the H interstitial near the amorphous Al2O3/bixbyite In2O3(001) interface (0.9 Å into the bixbyite In2O3 from interface 1, bonded to 1 O at charge +1, bonded to 1 Al + 1 In at charge -1) was studied in HSE06 (remark: one site in one model; a metastable level; this method missed its lab check), where its transition level above valence band of bixbyite In2O3 (0/-1) equals 1.86 eV, its transition level below conduction band of bixbyite In2O3 (0/-1) equals 0.74 eV, its transition level above valence band of amorphous Al2O3 (0/-1) equals 2.03 eV and its transition level below conduction band of amorphous Al2O3 (0/-1) equals 3.41 eV.